Q: What does WC give for Co2Al3 (I4/mmm)?
A: The atomic volume is 12.1 Å3/atom.

Q: What does r²SCAN give for Ag3TlGa2Se6 (I-4)?
A: The lattice parameter a is 6.060 Å, the c is 34.38 Å, the D_calc is 6.005 g cm⁻³ and the nearest-neighbor distance averaged over all atoms is 2.502 Å.

Task: estimate the AM05 result for TiNiCo2 (P4/mmm) (at 7.5 GPa).
Answer: mean density of states in a window of roughly ±0.2 eV centred on E_F 1.030 states/eV per atom, Fermi velocity averaged over the Fermi surface 2.303 10⁵ m/s, spin polarization near E_F -33.42 % and maximum local spin moment 0.791 μB

Q: What does GGA-PBEsol give for ordered CdS0.2Te0.8 (Imm2)?
A: The G_Hill is 14.63 GPa, the Young's modulus E in the Hill approximation is 39.55 GPa, the Poisson's ratio (Hill) is 0.351, the polycrystalline longitudinal sound velocity is 3.341 km/s and the aggregate shear-wave velocity V_S is 1.600 km/s.